DFT results

α-Al2O3, O–O defect pair (O_i–O_i), charge state 0 by r2SCAN meta-GGA (remark: such values missed their lab check, which had only other elements) → initial-state E_B(defective) − E_B(pristine) for Al 2p, averaged over 2 atoms 1.8 Å from the defect center -0.42 eV, initial-state E_B(defective) − E_B(pristine) for Al 2p, averaged over 2 atoms 2.5 Å from the defect center -0.23 eV, initial-state E_B(defective) − E_B(pristine) for Al 2p, averaged over 2 atoms 3.2 Å from the defect center -0.24 eV
atomic H adsorbed on Ru(0001) precovered with 12.6 O per nm², 1.59 nm² cell by r2SCAN+rVV10//rev-vdW-DF2 (remark: the same calculation in rev-vdW-DF2 missed its lab check on clean surfaces) → formation energy w.r.t. H2 gas -0.24 eV